a-InGaZnO₄ at a low density of 5.24 g/cm³, In atom (bonded to 5 O; 2.67 Å from the defect) at interstitial H (charge -1; as a hydroxyl; nearest metals Zn at 2.4 Å, In at 2.7 Å, Zn at 2.8 Å, In at 2.9 Å and In at 2.9 Å)
functional: HSE06 on r²SCAN geometries
remark: such values missed their lab check, which had only other elements; a learned potential made the glass; it may ionize in a larger cell; metals trap two of the electrons, and in HSE06 such forms are almost never as stable as charge +1
indium-115 quadrupolar coupling C_Q: -129 MHz